Calculated properties

| crystal | symmetry | case | functional | remark | result | measured |
|---|---|---|---|---|---|---|
| Sr2CrRuO6 | R-3 | - | HSE06 hybrid DFT | - | mean atomic volume 12 A^3/atom | - |
| Cs2PdTeO5 | Pm | - | DFT (PBE) | - | theoretical smallest valence-to-conduction band separation at the same k-point 1.84 eV | - |
| LaGdI6 | R3 | - | r2SCAN meta-GGA | the magnetic order is undecided | largest local moment 7.01 μ_B; μ_0M_s 0.21 T; energy advantage of parallel spin alignment over the best alternative arrangement 0.0 meV per magnetic atom | - |
| titanium dichloride | R-3m | - | HSE06+D3 | - | theoretical smallest valence-to-conduction band separation at the same k-point 2.62 eV; mass per unit volume 3.03 g/cm3 | TiCl2 (P-3m1): density = 3.13 g/cm³ (298 K, printed as relative density) |
| LuCu5S4 | C2/m | non-spin-polarized | DFT (PBE) | - | mean atomic volume 18 A^3/atom | - |
| Tl2TiS3 | P21/m | - | r2SCAN meta-GGA | - | net magnetization 0.0 μ_B/atom | - |
| Th2MnSi5 | Amm2 | - | r2SCAN meta-GGA | - | mass per unit volume 7.44 g/cm3; cohesion energy 5.31 eV per atom; DOS(E_F) 0.479 per eV per atom | - |
| Ag2SeS4 | C2 | - | DFT (PBE) | - | net magnetization 0.0 μ_B/atom | - |